Computed values

Q: What does r2SCAN give for hexagonal WC (P-6m2, no. 187) (WC-type, uniform triaxial tension) (remark: past the first instability in r2SCAN)?
A: The negative pressure −P at an average linear strain of 12% is 65.0 GPa, the negative pressure −P at an average linear strain of 14% is 66.6 GPa, the negative pressure −P at an average linear strain of 16% is 66.8 GPa, the negative pressure −P at an average linear strain of 18% is 66.1 GPa and the negative pressure −P at an average linear strain of 20% is 64.6 GPa.

Task: estimate the r2SCAN molecular dynamics result for the recoil ejection of ZnCl from the surface of reconstructed OH-terminated amorphous InGaZnO4 surface with 3.4 HCl/nm² added (ZnCl given 5.227 eV along the outward surface normal as one unit, bound by 2 Zn-O bonds, Zn 1.08 Å beneath the top atom, 1.16 nm² cell, T = 0 K, one MD run, leaving fragment counted as the kicked atoms and any ligands that stayed on them, without those that detached) (remark: may be off, as the trajectory didn't conserve energy well; a learned potential made the glass).
Answer: fragment magnetic moment from atomic-sphere integration, t = 227.8 fs 0.00 μ_B